With PBEsol+U, we obtain for gallium vanadate (GaVO4) (I-4) a calculated band-gap energy of 3.39 eV.
Calculations on Mo1 N2 W2 Zr1 (Amm2) with optPBE-vdW yield a calculated band-gap energy of 0.00 eV.
With DFT-r2SCAN, we obtain for V6SnGe (Pm-3) a calculated band-gap energy of 0.00 eV.
Calculations on Ag1 Au1 F6 (P312) with DFT-r2SCAN (remark: doubtful) yield a calculated band-gap energy of 0.79 eV.
Calculations on SrY2F8 (C2/m) (-0.5% uniaxial strain along [001]) with GLLB-SC yield a calculated band-gap energy of 12.82 eV.
With DFT-r2SCAN, we obtain for Sc2 Zn1 Zr1 (P4mm) a calculated band-gap energy of 0.00 eV.
Calculations on Ag2 In2 S3 Se1 (C2) with GW (G₀W₀@PBE) yield a calculated band-gap energy of 1.01 eV.
With DFT-r2SCAN, we obtain for Si1 Ta5 (Cmmm) a calculated band-gap energy of 0.00 eV.